Simulation summary

OH-covered a-SiO$_{2}$ with 4.1 OH sites per nm², reaction O-H* + O-Pd(hfac)* → (O)2Pd* + Hhfac (later ligand exchange; following O-H* + Pd(hfac)2 → O-Pd(hfac)* + Hhfac; the grafted Pd is bonded to one O and one OH of the surface), 1.45 nm² cell by r²SCAN+rVV10 (remark: one patch of a glass that a learned potential made) → pre-reaction HOMO level of the slab relative to E$_{vac}$ -6.66 eV, E$_{LUMO}$ of the slab vs. vacuum (before the step) -3.94 eV, transition-state shift in the cell's outward dipole with respect to the surface before the reaction step 0.32 e Å
Si(110), with one H on each top Si atom, etch step (*Si)(*SiH)2SiBr + HBr(g) → (*Si)(*SiH)SiBr2 + *SiH2 (HBr breaking the Si-Si chain bond), 1.25 nm² cell by r²SCAN+rVV10 (remark: its k-points omit Γ, so the gap may be too wide) → E$_{HOMO}$ (slab, before reaction, vs. vacuum) -5.47 eV, energy of the lowest unoccupied state of the initial slab, referenced to vacuum -3.39 eV, E$_{HOMO}$ of the reacted slab (E$_{vac}$ = 0, any gas product removed) -5.57 eV, E$_{LUMO}$ of the reacted slab (E$_{vac}$ = 0, any gas product removed) -3.57 eV